First-principles data

Re (P63/mmc), vacancy-mediated migration of sodium, substituting for Re, as a complex with a vacant Re site
functional: DFT (r2SCAN)
net atomic charge of Na from Bader analysis, lowest-energy state: 0.73 e
magnetic moment of Na in the lowest-energy state: 0 Bohr magnetons
defect-induced volume change upon relaxation, lowest-energy state: -1.4 Å3
d_min(Na-Re) in the lowest-energy configuration: 2.71 Å

N3Nb4 (I4/mmm), vacancy-mediated migration of sodium, substituting for Nb, as a complex with a vacant Nb site
functional: DFT (r2SCAN)
net atomic charge of Na from Bader analysis, lowest-energy state: 0.80 e
magnetic moment of Na in the lowest-energy state: 0 Bohr magnetons
defect-induced volume change upon relaxation, lowest-energy state: -2.3 Å3
d_min(Na-N) in the lowest-energy configuration: 2.25 Å